- K2NaNiF6 [#139]: r2SCAN+U shifted to the HSE06 gap long-wavelength birefringence 0.079, refractive-index anisotropy at 589 nm 0.086
- PbI2/BiITe vdW heterojunction: r2SCAN+rVV10 potential step due to the interface dipole -0.05 eV
- C26H8F2N4S4 [#2]: r2SCAN+rVV10 shifted to the HSE06 gap absorption threshold for vertical transitions at α = 10 μm⁻¹ 1.21 eV, direct absorption coefficient at 589 nm 24 per μm
- BiCrO3 (bismuth chromite) [#14]: DFT (r2SCAN) antiferromagnetic transition temperature 81 K, mean-field transition temperature T_MF 167 K, width of the magnon spectrum 30 meV [measured: BiCrO3 (C2/c): Néel temperature 110 K (polycrystal, G-type, with weak parasitic ferromagnetism)]
- FrAuCl4 [#15], Au-197 Mossbauer data: r2SCAN+rVV10 ΔE_Q(Au) 0.45 mm/s, electric field gradient (EFG) V_zz at gold nuclei 3.80 ×10²¹ V/m², η_Q(Au) 0.87
- Cs2UO2Cl4 [C2/m], holes: HSE06+SOC (remark: The holes are so heavy that they may hop rather than move in bands, which the calculation assumes) Seebeck coefficient S at T = 600 K and doping concentration 1e+18 cm⁻³ 796 μV K⁻¹, Seebeck coefficient S at T = 600 K and doping concentration 1e+19 cm⁻³ 598 μV K⁻¹, Seebeck coefficient S at T = 600 K and doping concentration 1e+20 cm⁻³ 399 μV K⁻¹, Seebeck coefficient S at T = 600 K and doping concentration 1e+21 cm⁻³ 200 μV K⁻¹
- Fm-3m TiN(100)/I41md NbP(001): r2SCAN+rVV10 (remark: the work of separation and contact potential missed their lab checks) work of separation 1.12 J/m², work function difference (film minus the substrate) -1.73 eV
- Ba3(PO4)2 [R-3m], Y on Ba's site, site 3a at 0 0 0, in the growth that favours it most: r2SCAN with HSE06 band edges charge-state +1 formation energy (E_F at the VB maximum) -2.47 eV, charge-state 0 formation energy (E_F at the VB maximum) 3.37 eV, charge-state -1 formation energy (E_F at the VB maximum) 9.24 eV, charge-state -2 formation energy (E_F at the VB maximum) 15.38 eV, charge-state -3 formation energy (E_F at the VB maximum) 21.06 eV
- Sr3AcFe2O8 [#38]: r2SCAN+U rms displacement u_rms of Ac along [100] at T = 298 K 0.074 Å, square root of the b-axis mean-square displacement of Ac at 298 K 0.072 Å, root mean square atomic displacement (Ac, ∥ c, 298 K) 0.059 Å, rms displacement u_rms of O along [100] at T = 298 K 0.088 Å, square root of the b-axis mean-square displacement of O at 298 K 0.088 Å, root mean square atomic displacement (O, ∥ c, 298 K) 0.085 Å
- CaGeIrO5 [#15]: r2SCAN shifted to the HSE06 gap RI at 589 nm 2.27
- Ca2Mg2As2O [#139]: DFT (r2SCAN) hole effective mass including the polaron correction 0.66 m_0
- Sr3CaCu [#11]: DFT (r2SCAN) electric field gradient (EFG) V_zz at calcium nuclei 0.56 ×10²¹ V/m², η_Q(Ca) 0.78, magnitude of e²qQ/h at the Ca site 0.555 MHz, Ca NQR frequency ν_NQR (highest line) 0.111 MHz, electric field gradient (EFG) V_zz at copper nuclei 3.32 ×10²¹ V/m², η_Q(Cu) 0.65